- AsSbSe2Te, sheet, parallel-stacked bilayer, Se on top of As: HSE06@PBE calculated band-gap energy 0.87 eV
- Al3PSbAs (Pmm2, no. 25), SL with (m, n) = (1, 1): LDA conduction-band effective mass 0.23 m0
- Nb2CO (R-3m): PBEsol mean density of states in a window of roughly ±0.4 eV centred on EF 0.345 states/eV per atom
- Ti2FeNiSn2 (P-4m2, no. 115), SL with (m, n) = (1, 1): r2SCAN magnetic moment 0.26 μB per atom
- Pd2Ni2SeSTe2 (P3m1, no. 156), SL with (m, n) = (1, 1): PBEsol calculated band-gap energy 0.00 eV
- indium(II) telluride (InTe), sheet: r2SCAN+D3(BJ) ionisation energy 5.66 eV
- ScNb (P-3m1, no. 164), SL with (m, n) = (2, 2): PBE atomic volume 20.8 Å³ per atom
- InGaSeTe, sheet, parallel-stacked bilayer, Te on top of In: PBE+D3(BJ) adhesion energy between the two layers 0.300 J m⁻²
- ordered InP0.5As0.5 (P-4m2, no. 115): GFN1-xTB (tight binding) C44 23.30 GPa, Hill-averaged Poisson ratio 0.360, Vickers hardness (empirical model) 2.815 GPa, longitudinal sound velocity vl (polycrystalline) 4.086 km/s, polycrystalline shear wave velocity 1.910 km/s, Debye temperature from elastic wave velocities 212.7 K
- BiSbTe3, sheet, bilayer, 180° twist, Te on top of Sb: LDA ionisation energy 5.09 eV
- 2H-AgCoO2 (P63/mmc): PBEsol lattice parameter a 2.841 angstrom, unit cell dimension c 12.26 angstrom, mass density 7.705 g cm⁻³, average distance from each atom to its closest neighbor 1.950 angstrom, average distance d_avg from Co to the 6 nearest atoms 1.894 angstrom
- LiAgF (P2/m, no. 10), SL with (m, n) = (1, 1): PBEsol E_form -1.52 eV per atom
- silver gallate (AgGaO2) (P3m1, no. 156): SevenNet-0 (machine-learned potential) E_form -0.97 eV per atom
- ordered AlAs0.5P0.5 (P-4m2, no. 115): PBE direction-averaged hole mass mh (harmonic mean) 0.291 m0
- CdZn3SeSTe2 (P3m1, no. 156), SL with (m, n) = (1, 1): Stillinger-Weber (force field) bulk modulus B0 74 GPa
- chromium disulfide (CrS2) (I-42d, no. 122): PBE E_form -0.35 eV per atom
- ZrTi (P-3m1), 4 + 4 superlattice: AM05 mean density of states in a window of roughly ±0.4 eV centred on EF 1.212 states/eV per atom
- Ru4CuNi (P-3m1, no. 164), SL with (m, n) = (1, 1): PET-OMat-S (machine-learned potential) C44 89.68 GPa, Hill-averaged Poisson ratio 0.291, longitudinal sound velocity vl (polycrystalline) 5.838 km/s, polycrystalline shear wave velocity 3.171 km/s, Debye temperature from elastic wave velocities 445.5 K
- MgZnCd2O4 (Cm), 1 + 1 superlattice: MACE-MPA-0 (machine-learned potential) bulk modulus B0 100 GPa
- boron nitride (BN), sheet, parallel-stacked bilayer, N on top of B: r2SCAN+rVV10 (remark: doubtful) ionisation energy 5.97 eV
- VSnSe4 (P-3m1, no. 164): PBE magnetic moment 0.19 μB per atom
- MgCd3Se4 (P-43m): MACE-MPA-0 (machine-learned potential) E_form -0.79 eV per atom
- Pt2SeSTe2 (P3m1, no. 156), SL with (m, n) = (2, 2): PBE+D3(BJ) E_form -0.39 eV per atom
- strontium digallide (SrGa2) (I4_1/amd, no. 141): PET-OMat-S (machine-learned potential) E_form -0.46 eV per atom
- CdZnO2 (P-4m2): MACE-MPA-0 (machine-learned potential) atomic volume 14.5 Å³ per atom
- Hf2Zr2CN3 (C2/m, no. 12), SL with (m, n) = (2, 2): PBE mean density of states in a window of roughly ±0.4 eV centred on EF 0.280 states/eV per atom
- CoIr (P-3m1, no. 164), SL with (m, n) = (3, 3): PBE mean density of states in a window of roughly ±0.4 eV centred on EF 1.225 states/eV per atom, spin polarization near EF -32.51 %, largest atomic spin magnetic moment 1.780 μ_B, intraband plasma frequency ωp (isotropic average) 6.693 eV, free-carrier plasma energy in the ab plane 7.279 eV, c-axis Drude plasma frequency 5.330 eV
- IrCu3 (R-3m, no. 166): LDA (remark: doubtful: it includes the strain energy of another functional's geometry) E_form 0.12 eV per atom
- VGeSi (F222, no. 22): PBE E_form -0.26 eV per atom
- GeSb2S4, sheet, bilayer, 180° twist, S on top of Sb: rev-vdW-DF2 (remark: doubtful) work function 4.92 eV
- HfTiNbN3 (P3m1, no. 156): PBE calculated band-gap energy 0.00 eV
- ordered ZnSe0.5Te0.5 (P3m1, no. 156): PBEsol direction-averaged hole mass mh (harmonic mean) 0.209 m0, GH 25.45 GPa, aggregate Young's modulus Y (VRH) 66.39 GPa, C11 92.30 GPa, C12 41.80 GPa, C13 32.33 GPa